DFT results

Q: What does transition-state theory on HSE06-D3(BJ)//r2SCAN+rVV10 give for the reaction C2H6ClOSi* + H* → C2H7ClOSi at a full inhibitor layer of dichlorodimethylsilane (bound by SiMe2Cl2 + H* → SiC2H6Cl* + HCl; 3.3 per nm²) on amorphous HfO2 with 6.7 OH per nm² (1.19 nm² cell) (remark: r2SCAN+rVV10 missed its lab check on layers' densities and losses; one patch of a glass that a learned potential made; the saddle may be that of another motion)?
A: The Arrhenius E_a of the forward reaction at 250 °C is 0.78 eV, the common logarithm of the forward-reaction rate coefficient in s⁻¹ at 250 °C is 6.4 and the log10 of the reverse rate constant in s⁻¹ at 250 °C is 11.3.